Simulation summary

thallium calcium lanthanum bromide (TlCaLaBr$_{6}$) (P$\bar{3}$1c) was studied in HSE06 hybrid DFT, where its calculated bandgap equals 4.54 eV.

Ca3Al3N5 (P-1) was studied in r2SCAN meta-GGA, where its compression modulus equals 123 GPa.

intermetallic Ca$_{2}$Pd$_{3}$Ga$_{4}$Al (P$\bar{4}$m2) was studied in r2SCAN meta-GGA, where its compression modulus equals 87 GPa.

Within r2SCAN meta-GGA, intermetallic V$_{3}$Cr$_{2}$Co (P4/mmm) is found to have a saturation magnetic polarisation J$_{s}$ of 0.062 T and a spin polarisation P(E$_{F}$) of 74 %.

intermetallic Hf$_{2}$Ru$_{3}$In (P4/mmm) was studied in r2SCAN meta-GGA, where its calculated E$_{gap}$ with SO coupling equals 0.00 eV.

PdPt2Ag (P4/mmm) was studied in r2SCAN meta-GGA, where its mean ε2 over 800–2500 nm (interband only, no Drude term) equals 49.

intermetallic SrPt$_{2}$Zn$_{2}$ (P4/nmm) was studied in r2SCAN meta-GGA, where its D(E$_{F}$) with spin-orbit interaction equals 0.23 per eV per atom.

ScMg4Ag (P4/mmm) was studied in r2SCAN meta-GGA, where its avg. Bader charge (Sc) equals 0.77 e, its avg. Bader charge (Mg) equals 0.38 e and its avg. Bader charge (Ag) equals -2.29 e.

Tl$_{2}$HfBr$_{4}$Cl$_{2}$ (C2/m) was studied in r2SCAN+rVV10, where its effective mass of electrons along the crystallographic b axis equals 0.93 m0, its conduction-band effective mass at 17° from the c axis equals 1.3 m0 and its electron effective mass at 17° from the normal to the bc plane equals 6.2 m0.

C14H10N4O4 (P-1) was studied in r2SCAN+rVV10, where its shortest H–O distance equals 1.06 Å, its shortest C–H distance equals 1.08 Å, its shortest C–N distance equals 1.16 Å, its shortest C–O distance equals 1.22 Å and its minimum C–C interatomic distance equals 1.38 Å.

Within r2SCAN+rVV10, C$_{8}$H$_{9}$Cl$_{2}$NO$_{4}$ (P$\bar{1}$) is found to have a density of states effective mass for electrons of 7.1 m0, an effective density of states at the conduction band edge at 300 K of 4.8e+20 cm⁻³, an E$_{CB2}$ − E$_{CB1}$ of 0.01 eV, a valence-band hole effective mass of 10 m0, a m*$_{DOS}$,h of 10 m0 and a hole effective density of states (Nv) at 300 K of 8e+20 cm⁻³.

Within r2SCAN meta-GGA, copper gallium oxide (Cu$_{6}$GaO$_{8}$) (Fm$\bar{3}$m) is found to have a calculated band gap in the semiconducting spin channel of 0.32 eV.

K$_{2}$MnI$_{2}$Cl$_{2}$ (C2/m) was studied in r2SCAN+U+rVV10, where its largest on-site spin moment (sphere-integrated) equals 4.37 μB.

Within r2SCAN meta-GGA, KUO3Br (Cmcm) is found to have a calculated smallest direct gap including spin–orbit coupling (SOC) of 1.55 eV.

intermetallic Sr$_{2}$AgAu$_{2}$ (P4/mbm) was studied in r2SCAN meta-GGA (remark: elastically unstable), where its single-crystal elastic constant C11 equals 36.6 GPa, its single-crystal elastic constant C12 equals 58.4 GPa, its single-crystal elastic constant C13 equals 36.9 GPa, its single-crystal elastic constant C33 equals 74.0 GPa, its single-crystal elastic constant C44 equals 25.6 GPa and its single-crystal elastic constant C66 equals 20.7 GPa.

Within r2SCAN meta-GGA, strontium zinc silicide (Sr$_{4}$Zn$_{3}$Si) (Pmm2) is found to have a Sr-4d N(E$_{F}$) per eV per Sr atom of 0.67, a Zn-3d N(E$_{F}$) per eV per Zn atom of 0.006 and a Si-3p N(E$_{F}$) per eV per Si atom of 0.45.

Within r2SCAN meta-GGA, monoclinic UFeGe is found to have a volume of 18.0 Å3/atom.

Within r2SCAN shifted to the HSE06 gap, RuSbO4 (P21/c) is found to have a calculated onset energy in excess of the band gap E$_{g}$ of 0.09 eV, a photon energy at which the direct absorption coefficient reaches 10 μm⁻¹ of 2.22 eV, a coefficient of direct absorption for 589 nm light of 0.00 per μm and an ideal solar cell efficiency for a 0.5 μm thick absorber with direct absorption only of 18.9 %.

Within r2SCAN+U, CoInF5 (C2/c) is found to have a density of states effective mass for electrons of 0.52 m0, an effective density of states at the conduction band edge at 300 K of 9.4e+18 cm⁻³, an energy separation to the next conduction band of the same spin of 1.03 eV, a m*$_{DOS}$,h of 20 m0, a hole effective density of states (Nv) at 300 K of 2.2e+21 cm⁻³ and a ΔE to next VB (same spin) of 0.00 eV.

ZrCoBi (F-43m) was studied in r2SCAN + spin-orbit coupling, where its energy separation of the spin-split valence bands equals 0.00 meV, its energy separation of the spin-split conduction bands equals 25 meV and its conduction-band spin-splitting constant α equals 0.29 eV Å.

yttrium copper palladium oxide (YCu$_{3}$Pd$_{4}$O$_{12}$) (Im$\bar{3}$) was studied in r2SCAN+U, where its average Bader volume of Y equals 11.9 Å³, its average Bader volume of Cu equals 10.1 Å³, its average Bader volume of Pd equals 10.9 Å³ and its average Bader volume of O equals 10.4 Å³.

Within r2SCAN meta-GGA, strontium nitride (SrN$_{2}$) (P4$_{2}$/mnm) is found to have an average Bader volume of Sr of 17.9 Å³ and an average Bader volume of N of 16.1 Å³.

ZrSn(PO$_{4}$)$_{2}$ (C2/m) was studied in r2SCAN meta-GGA, where its band gap pressure coefficient equals -90.0 meV/GPa, its calculated change in band gap per unit volumetric strain equals 4.74 eV and its bulk modulus B equals 52.6 GPa.

Within r2SCAN meta-GGA, intermetallic Mg$_{5}$Ir$_{4}$Sn (C2/m) is found to have an average Bader volume of Mg of 5.3 Å³, an average Bader volume of Ir of 28.5 Å³ and an average Bader volume of Sn of 17.9 Å³.